With hybrid DFT (HSE06), we obtain for Nb_Mg in magnesium zinc selenide (MgZn7Se8) (F-43m) (an ordered alloy) an E_ZPL (electron capture, initial charge +2) of 1.94 eV, a reorganisation energy λ for electron capture by a centre of charge +2 of 0.31 eV, an average phonon energy for electron capture in charge state +2 of 25 meV, a S (Huang–Rhys, lower bound) for e⁻ capture at q = +2 of 12.2, a classical electron capture barrier for charge state +2 of 2.18 eV and a luminescence peak if a centre of charge +2 captures an electron radiatively of 1.63 eV.

Calculations on the cleavage of the Si–O bond of Si(OH)F2-OH by F⁻ in water (3 further explicit waters, etchant at 1 mol/L, associative path) with DLPNO-CCSD(T)/CBS//B3LYP-D4 plus ωB97M-V/SMD solvation (remark: this method missed its lab check; the change with temperature is unreliable) yield a log10 of the pseudo-first-order Eyring rate constant per bond in s⁻¹ at 80 °C and 1 mol/L etchant of -0.1.

Calculations on an O vacancy (charge 0; 3.1 Å into the β-Ga2O3 from the interface; nearest its centre are Ga at 1.5 Å, Ga at 2.0 Å and Ga at 2.1 Å) in a stack of amorphous Al2O3 film on a β-Ga2O3(-201) substrate with PBEsol on HSE06 geometries (remark: atoms' shifts narrowly missed their lab check; one small model of the interface; the glass has partly ordered) yield an initial-state Ga 2p core-electron binding energy shift (ΔCEBE) induced by the defect on one atom lying 3.4 Å from its centre, the higher in value of 2 classes at that radius of 0.15 eV.

With transition-state theory with Eckart tunneling on CCSD(T)//ωB97X-D3(BJ), we obtain for the homogeneous gas-phase protolytic reaction between GaH(C2H5)2 and H2 producing GaH2(C2H5) and C2H6 (remark: the same calculation in ωB97M-V missed its lab check on rates; its basis overbinds saddles with such heavy atoms, so the barrier is probably too low) a log10 of the high-pressure-limit rate constant (cm³ molecule⁻¹ s⁻¹) at 100 °C of -29.8, a log10 of the high-pressure-limit rate constant (cm³ molecule⁻¹ s⁻¹) at 200 °C of -26.2, a log10 of the high-pressure-limit rate constant (cm³ molecule⁻¹ s⁻¹) at 300 °C of -23.8 and a log10 of the high-pressure-limit rate constant (cm³ molecule⁻¹ s⁻¹) at 400 °C of -22.1.